Calculated properties

With HISS, we obtain for GeO₂ (germanium oxide) in I4̄m2 a max. Γ phonon freq. (computed cell) of 1039 cm-1.
Calculations on PtTe in Cmcm with PET-MAD-S 1.6 (machine-learned potential) yield a max. Γ phonon freq. (computed cell) of 160.9 cm-1.
Calculations on HgPbSe₂ in P4̄m2 with r²SCAN yield a max. Γ phonon freq. (computed cell) of 157.9 cm-1 and a formation energy referenced to the F4̄3m phases of HgSe and PbSe of 38.16 meV atom⁻¹.
With PET-OMAD-S (machine-learned potential), we obtain for ZrAuPb in P-6m2 (on the lattice of ZrAuGa) a max. Γ phonon freq. (computed cell) of 241.4 cm-1.
Calculations on Ba₄CoCuO₆ in C2/m with HSE06 yield a max. Γ phonon freq. (computed cell) of 628.5 cm-1 and a maximum spin magnetic moment on a single atom of 1.796 μ_B.
Calculations on GaTeH in P1 with r2SCAN+D3(BJ) yield a max. Γ phonon freq. (computed cell) of 4354 cm-1.
Calculations on CuHg₂GaSe₃S in Cm with r²SCAN yield a max. Γ phonon freq. (computed cell) of 302.8 cm-1.
Calculations on MnNi in Pmma (at the lattice parameters of MnPt) with PET-OMat-S (machine-learned potential) (remark: doubtful: it relaxed to a cell whose proportions differ from the given one's by over 8%) yield a max. Γ phonon freq. (computed cell) of 185.8 cm-1.
Calculations on Sn₃PbSe₂Te₂ in Fmm2 with PBEsol yield a max. Γ phonon freq. (computed cell) of 115.3 cm-1 and a formation energy referenced to the Pmm2 phases of Pb₂SeTe and Sn₂SeTe of 6.373 meV atom⁻¹.
With r²SCAN, we obtain for SrSc2O4 in Fd-3m a max. Γ phonon freq. (computed cell) of 639.5 cm-1.
With HSE06, we obtain for Rb₂IBrF₂ in Cmcm a max. Γ phonon freq. (computed cell) of 262.4 cm-1 and a formation energy referenced to the I4/mmm phases of RbBrF and RbIF of -17.33 meV atom⁻¹.
With r²SCAN, we obtain for CaMgSeS in Amm2 a max. Γ phonon freq. (computed cell) of 354.4 cm-1.
Calculations on CsK₂Nb₃O₉ in P3m1 with PET-OMat-S (machine-learned potential) yield a max. Γ phonon freq. (computed cell) of 823.7 cm-1.
With optPBE-vdW, we obtain for KNaLiAsS₄ in I4̄ a max. Γ phonon freq. (computed cell) of 379.6 cm-1.
Calculations on In₄Al₂NAs₅ in Pm with PBEsol yield a max. Γ phonon freq. (computed cell) of 480.2 cm-1.
With r²SCAN, we obtain for Cs₃Ag₂I in P4/mmm a max. Γ phonon freq. (computed cell) of 71.39 cm-1.